* monoclinic C2H4O2SSe in Pc: r2SCAN+D3(BJ) (remark: doubtful) hole eff. mass (directional harmonic avg.) 1.619 mₑ
* CdC2N2S2 in C2/c, on the lattice of CaC2N2S2: r2SCAN meta-GGA (remark: doubtful) hole eff. mass (directional harmonic avg.) 1.297 mₑ
* monoclinic Al2TeSe4 in C2/m: r2SCAN+D3(BJ) hole eff. mass (directional harmonic avg.) 0.682 mₑ
* trigonal Li2Ta2SeTe3 in P3m1: WC hole eff. mass (directional harmonic avg.) 0.815 mₑ
* monoclinic Cd2Hg3ZnS6 in Cm: GGA-PBEsol (remark: doubtful: the gap is so narrow that the bands may be inverted) hole eff. mass (directional harmonic avg.) 0.144 mₑ
* rhombohedral Ti2Si5C7 in R3m, (0001)-plane biaxial strain: -0.75%: GGA-PBEsol hole eff. mass (directional harmonic avg.) 0.880 mₑ, strain energy 1.903 meV atom⁻¹, average in-plane stress (tensile positive) -3.638 GPa
* monoclinic CsNa2TaSe3O in Cm, at a pressure of 3 GPa: GGA-PBEsol hole eff. mass (directional harmonic avg.) 1.039 mₑ
* tetragonal Li2AlGaSe4 in I-4: DFT-LDA hole eff. mass (directional harmonic avg.) 0.487 mₑ